[r2SCAN] B19 MoPt: vibrational contribution to the free energy at 50 K = 30 meV atom⁻¹, vibrational contribution to the free energy at 100 K = 27 meV atom⁻¹, vibrational contribution to the free energy at 200 K = 9 meV atom⁻¹, vibrational contribution to the free energy at 298 K = -20 meV atom⁻¹, vibrational contribution to the free energy at 600 K = -151 meV atom⁻¹, vibrational contribution to the free energy at 1000 K = -385 meV atom⁻¹
[r²SCAN and r²SCAN+rVV10] ordered Mg0.25Hg0.5Cd0.25Te (I-42m, no. 121) (remark: signs depend on the cell's orientation): linear EO (Pockels) coefficient r41 = -12.7 pm/V, linear EO (Pockels) coefficient r63 = -8.81 pm/V